{"formula": "sodium carbide (NaC6)", "sg": "R-3m", "xc": "r2SCAN+rVV10", "formation energy per atom [eV per atom]": 0.02}
{"formula": "intermetallic Y2Ni2Sn", "sg": "Immm", "xc": "BEEF-vdW", "formation energy per atom [eV per atom]": -0.60}
{"formula": "IrPd2Zn3", "sg": "Cmmm", "xc": "DFT (r2SCAN)", "formation energy per atom [eV per atom]": -0.50}
{"formula": "KCu4Se3", "sg": "P4/mmm", "xc": "DFT (PBE)", "formation energy per atom [eV per atom]": -0.36}